## glassy InGaZnO4, O atom (bonded to 1 In, 1 Ga and 1 Zn at 1.93 to 2.07 Å), quenched structure 5, no defects
r²SCAN with semicore states results
remark: such values missed their lab check; a learned potential made the glass; the sign means little, as η is near 1
oxygen-17 quadrupolar coupling C_Q: 3.11 MHz